Simulation summary

At the DFT-PBEsol level, zinc germanium nitride in R-3m (biaxially strained by -2.4% in the (0001) plane) shows an out-of-plane strain normal to (0001) of 1.086 %.
According to DFT-PBEsol, cubic BAs in F-43m (+1.6% biaxial strain in the (111) plane) has a length of lattice vector a of 4.814 angstrom, a crystallographic density D_x of 5.106 g/cm3, a mean NN distance of 2.067 angstrom, a shortest bond length from As to its first coordination sphere of 2.067 angstrom, a longest As–X distance (X = first-shell neighbor) of 2.090 angstrom and an out-of-plane strain normal to (111) of -0.365 %. Experimentally, unstrained BAs (zincblende, F-43m) has a = 4.783 Å (single crystal) and a density of 5.22 g/cm³ (300 K).
At the WC level, ordered Ga0.5In0.5N in R-3m shows a cell volume per atom of 11 Å³/atom.
According to DFT-PBEsol, CuIn in P4/nmm (constrained to the TiCu lattice) has a mean NN distance of 2.493 angstrom and a mean bond length between the In site and its 14 nearest neighbours of 2.860 angstrom.